F-terminated bixbyite Y2O3(111) (3.1 F nm⁻²), ligand transfer F* + AlCl(CH3)2 → CH3* + AlFCl(CH3), which hands CH3 to a top Y atom (originally bonded to 3 O and 3 F), lateral cell area of 1.94 nm² by RPBE//r2SCAN+rVV10 (remark: r2SCAN+rVV10 missed its lab check on barriers; no saddle was found; the ligand ends on another atom; the reagent may bind far more strongly at the surface's O) → intrinsic barrier from the adsorbed state 2.26 eV
a-Si3N4 (NH2 areal density = 4.3 nm⁻², NH areal density = 4.3 nm⁻²), etch step (*N)3Si(OH) + H2O(g) + H2O(g) → (*N)2Si(OH)2 + *NH + H2O(g) (H2O breaking the Si-N back bond, with a second H2O as the proton's relay), at the Si atom initially bonded to one O (1.65 Å) and three N (1.73, 1.78, 1.79 Å), 1.78 Å bond cleaved, 1.16 nm² surface cell by r2SCAN+rVV10 (remark: this method missed its lab check on barriers; a higher saddle may lie on the way; its edge-sharing tetrahedra may be unusually reactive; one patch of a glass that a learned potential made; one site of one small amorphous model; the surface is metastable, as it has a lower form) → ΔE‡ relative to the adsorbed reactants 1.64 eV, transition-state energy minus the sum of the isolated reactant energies 0.18 eV, reverse activation energy relative to the adsorbed products 0.87 eV
hydroxylated α-Al2O3(0001) with 15.3 bridging OH/nm², reaction O-H* + Mn(iPr-amd)2 → O-Mn(iPr-amd)* + HiPr-amd (first ligand exchange; iPr-amd = N,N'-diisopropylacetamidinato), 1.37 nm² slab cell by rev-vdW-DF2//r2SCAN+rVV10 (remark: r2SCAN+rVV10 missed its lab check on barriers; crowded by its periodic images) → forward reaction barrier from the adsorbed state 0.28 eV, ΔE‡ measured from the infinitely separated reactants -0.73 eV, reverse activation energy from the adsorbed products 0.06 eV
clean ZnO(10-10) surface (wurtzite, B4), reaction AlMe2* → AlMe* + Me* (further dissociation; following AlMe3 → AlMe2* + Me*; the grafted Al is bonded to two O and one Zn of the surface), 1.34 nm² slab cell by ωB97M-V//r2SCAN+rVV10 (remark: not checked against measurements) → E_act 0.62 eV, E_a,rev 0.64 eV
Si0.5Ge0.5(100)-(2×1), with one H on each dimer atom, etch step (*Ge)2(*GeH)Si(OH) + H2O(g) → (*Ge)2Si(OH)2 + *GeH2 (H2O breaking the Si-Ge dimer bond), at the Si that starts bonded to O at 1.66, Ge at 2.39, Ge at 2.39 and Ge at 2.46 Å, whose 2.46 Å bond breaks, 1.22 nm² cell by rev-vdW-DF2//r2SCAN+rVV10 (remark: r2SCAN+rVV10 missed its lab check on barriers; one random arrangement of the alloy) → ΔE‡ relative to the adsorbed reactants 1.19 eV
α-cristobalite SiO2(101) with 4.9 F per nm², ligand transfer F* + AlH(CH3)2 → H* + AlF(CH3)2, which hands H to a top Si atom (originally bonded to 3 O and 1 F), 1.63 nm² cell by RPBE//r2SCAN+rVV10 (remark: r2SCAN+rVV10 missed its lab check on barriers; a higher saddle may lie on the way) → intrinsic barrier from the adsorbed state 0.11 eV, relative energy of the transition state, with the separated reactants as zero 0.20 eV, reverse activation energy from the adsorbed products 0.33 eV, E_a,overall (largest rise from any state to a later one, incl. desorption) 0.20 eV
4H-SiC(0001), with one H on each top Si atom, etch step (*C)3Si• + COF2(g) → (*C)3SiF + COF(g) (the dangling bond taking F from COF2), 0.98 nm² cell by HSE06-D3(BJ)//r2SCAN+rVV10 with a ωB97M-V cluster correction (remark: r2SCAN+rVV10 missed its lab check on barriers; on the hexagonally stacked one of this polytype's two terraces; semilocal DFT tends to lower or remove radicals' barriers) → ΔE‡ relative to the adsorbed reactants 1.17 eV, transition-state energy minus the sum of the isolated reactant energies 1.03 eV, reverse activation energy relative to the adsorbed products 2.66 eV, effective activation energy E_a,eff (largest rise from any state to any subsequent state, desorption included) 1.17 eV
otherwise adsorbate-free AlSb(110) surface, reaction AsH2C(CH3)3(g) + CH3* → AsHC(CH3)3* + CH4(g) (exchange with a surface group; the molecule's H atom bonds to the surface group's C atom, and the rest of the molecule stays on the surface) at a surface Al atom, adjacent Sb-H group, surface supercell of 1.61 nm² by RPBE//r2SCAN+rVV10 (remark: not checked against measurements) → forward reaction barrier from the adsorbed state 1.25 eV, ΔE‡ measured from the infinitely separated reactants 0.94 eV, reverse activation energy from the adsorbed products 1.27 eV